Computed values

Calculations on ScIn3B3 (space group R3m) ((0001)-plane biaxial strain: +4.5%, cell clamped out of plane) with PBE yield an electronic DOS in a window of about ±0.2 eV centered on the Fermi energy of 0.411 states/eV per atom.